Simulation summary

Q: What does r2SCAN meta-GGA give for Ca3Ag2Zn [Cmmm]?
A: The orbital-resolved DOS at EF for Ca 3d (eV⁻¹ per Ca atom) is 0.76, the orbital-resolved DOS at EF for Ag 4d (eV⁻¹ per Ag atom) is 0.035 and the orbital-resolved DOS at EF for Zn 3d (eV⁻¹ per Zn atom) is 0.005.

Task: estimate the r²SCAN+rVV10 result for Rb3NdAc2S6 [C2/m].
Answer: S 3p orbital occupancy per atom 4.9 and occupied S 3p band center relative to the valence band maximum -0.90 eV

Task: estimate the r2SCAN meta-GGA result for La2RuZnC [P4/mmm].
Answer: volume-normalised absorption cross-section of a small spherical particle in water over 400–700 nm 22 μm²/μm³ and volume-normalised absorption cross-section of a small spherical particle in water over 700–1350 nm 4.7 μm²/μm³

Task: estimate the r2SCAN meta-GGA result for Hf6RhTe2 [P-62m].
Answer: orbital-resolved DOS at EF for Hf 5d (eV⁻¹ per Hf atom) 0.63, orbital-resolved DOS at EF for Rh 4d (eV⁻¹ per Rh atom) 0.23, orbital-resolved DOS at EF for Te 5s (eV⁻¹ per Te atom) 0.012 and orbital-resolved DOS at EF for Te 5p (eV⁻¹ per Te atom) 0.039